perovskite-type BaTiO3 containing 1 K on Ba sites and 1 Ta on Ti sites per 8 formula units, one quasi-random cell, stress-free, space group Cm, pseudocubic axes a ≤ b ≤ c | DFT-LDA (remark: the same calculation in r2SCAN+rVV10 missed its lab check; the cell is polar, so this may be a frozen ferroelectric's response) | soft phonon frequency for polarization along a: 160 cm-1 | soft-mode frequency along the b axis: 160 cm-1 | soft phonon frequency for polarization along c: 151 cm-1 | soft-mode fraction of the ionic dielectric constant along a: 0.26 | soft-mode share of the b-axis lattice permittivity: 0.26 | soft-mode fraction of the ionic dielectric constant along c: 0.12
Zn-doped rock-salt MgO (8 Zn replacing Mg in 16 formula units), one quasi-random cell, stress-free, space group P1, pseudocubic axes a ≤ b ≤ c | DFT-LDA (remark: the same calculation in r2SCAN+rVV10 missed its lab check) | soft phonon frequency for polarization along a: 372 cm-1 | soft-mode frequency along the b axis: 362 cm-1 | soft phonon frequency for polarization along c: 357 cm-1 | soft-mode fraction of the ionic dielectric constant along a: 0.10 | soft-mode share of the b-axis lattice permittivity: 0.15 | soft-mode fraction of the ionic dielectric constant along c: 0.19
perovskite CaTiO3 with 2 K for Ca and 1 O vacancy in 8 formula units, lowest arrangement found, stress-free, space group Pm, pseudocubic axes a ≤ b ≤ c | r2SCAN+rVV10 (remark: this method missed its lab check; the perovskite cell's tilts and polarity may come from its cation order; the cell is polar, so this may be a frozen ferroelectric's response) | soft phonon frequency for polarization along a: 55 cm-1 | soft-mode frequency along the b axis: 96 cm-1 | soft phonon frequency for polarization along c: 73 cm-1 | soft-mode fraction of the ionic dielectric constant along a: 0.91 | soft-mode share of the b-axis lattice permittivity: 0.37 | soft-mode fraction of the ionic dielectric constant along c: 0.39
TiO2:B,H (rutile, 1 B_Ti + 1 H_i in 16 f.u.), lowest arrangement found, stress-free, space group P1, the ideal rutile cell's axes a ≤ b | DFT-LDA (remark: the same calculation in r2SCAN+rVV10 missed its lab check; the rutile cell can't hold a distortion that may lower it; the cell is polar, so this may be a frozen ferroelectric's response; undoped rutile TiO2 comes out much too soft) | soft phonon frequency for polarization along a: 78 cm-1 | soft-mode frequency along the b axis: 90 cm-1 | soft phonon frequency for polarization along c: 96 cm-1 | soft-mode fraction of the ionic dielectric constant along a: 0.17 | soft-mode share of the b-axis lattice permittivity: 0.13 | soft-mode fraction of the ionic dielectric constant along c: 0.12